Computed values

rev-vdW-DF2 run on TiPt3 (space group I4/mmm) finished: DOS within ~0.2 eV of EF = 0.626 states/eV per atom, ⟨vF⟩ = 3.227 10⁵ m/s